{"formula": "silicon dangling bond with two Si neighbors and one O neighbor, near the interface between Si(001) and Al2O3", "case": "0.6 Å into the Si from interface 1, the upper (001) face of Si against Al2O3, total charge 0, reaction: Si-H → bare Si + H on a nearby anion", "xc": "r²SCAN", "remark": "one path at one site in one model; the same calculation in HSE06 missed its lab check", "forward barrier [eV]": 1.92}
{"formula": "N DB with three Ga back bonds near the Si3N4/Al0.25Ga0.75N interfaces on the polar faces", "case": "0.9 Å into the Al0.25Ga0.75N from interface 2, the N face, (000-1), of Al0.25Ga0.75N against Si3N4, total charge 0, reaction: N-H → bare N + H on a nearby anion", "xc": "RPBE", "remark": "one path at one site in one model; not checked against measurements", "forward barrier [eV]": 0.32, "reverse barrier [eV]": 0.22, "reaction energy (final less initial state) [eV]": 0.10}
{"formula": "a Ge dangling bond (backed by two O and one Ge) near the interface of GeO2 on Ge(001) (model 2)", "case": "1.1 Å into the amorphous GeO2 from interface 1, total charge 0, reaction: Ge• + HCl → Ge-Cl + H", "xc": "HISS", "remark": "one path at one site in one model; the released atom ends up bonded, not free; may include a change elsewhere in the stack; the start is hardly a minimum; not checked against measurements", "forward barrier [eV]": 0.07}
{"formula": "near-interface Si dangling bond backed by three Si, HfSiO4 on Si(001)", "case": "0.5 Å into the Si from interface 2, the lower (001) face of Si against HfSiO4, total charge 0, reaction: Si-Cl + H2O → Si-OH + HCl", "xc": "HSE06", "remark": "one path at one site in one model; more than one step, with one saddle converged; not checked against measurements", "forward barrier [eV]": 1.40}